Q: What does r2SCAN give for NaMgP (P4/nmm)?
A: The volume is 21.1 Å³ per atom.

Q: What does HSE06 give for tetragonal Mo5Lu (P4/mmm) ([100] axis strained uniaxially by +1%)?
A: The density of states within about 0.2 eV of the Fermi level is 0.622 states/eV per atom, the energy relative to the unstrained cell is 1.618 meV/atom and the uniaxial stress, positive in tension is 3.121 GPa.